{"compound": "ordered Cd₀.₅Mg₀.₅Cl₂", "system": "2D sheet, isotropic in-plane strain of +0.8%", "method": "RPBE", "EA [eV]": 3.9}